{"compound": "AuVS2", "space_group": "R-3m", "method": "r2SCAN", "bulk modulus [GPa]": 76}
{"compound": "monoclinic Sc3Cu2Ge4", "space_group": "C2/m", "method": "r2SCAN", "electrons per atom (filled shells, Ge 4p)": 3.2, "band centre from the Fermi level (filled shells, Ge 4p) [eV]": -3.49}
{"compound": "monoclinic Cs2Tm2HfTe6", "space_group": "C2/m", "method": "r²SCAN+rVV10", "nearest neighbours (Hf–Te) [Å]": 2.91, "nearest neighbours (Tm–Te) [Å]": 3.03, "nearest neighbours (Cs–Te) [Å]": 3.75}
{"compound": "rhombohedral Ca3Au8Bi", "space_group": "R3m", "method": "r2SCAN", "plasma frequency [eV]": 3.08, "rms Fermi velocity [×10⁵ m/s]": 4.62, "resistivity times mean free path [×10⁻¹⁶ Ω m²]": 26.2, "lowest plasma frequency [eV]": 2.23, "highest plasma frequency [eV]": 3.42, "resistivity times mean free path along best axis [×10⁻¹⁶ Ω m²]": 22.1}
{"compound": "monoclinic Sr6Ag3Zn", "space_group": "P21/m", "method": "r2SCAN", "nearest neighbours (Ag–Ag) [Å]": 2.85, "nearest neighbours (Ag–Zn) [Å]": 2.86, "nearest neighbours (Sr–Ag) [Å]": 3.19}
{"compound": "monoclinic Ga3O3N", "space_group": "Pm", "method": "r2SCAN", "hole mass (along b) [m_e]": 2.2, "hole mass (at 4° from c) [m_e]": 13}
{"compound": "orthorhombic Mn2FeB2", "space_group": "Cmmm", "method": "r2SCAN", "resistivity times mean free path along worst axis [×10⁻¹⁶ Ω m²]": 13.4, "spin polarisation of current [%]": 20}
{"compound": "BaPt2BiAs", "space_group": "P21/m", "method": "r2SCAN", "energy of formation [eV per atom]": -0.8}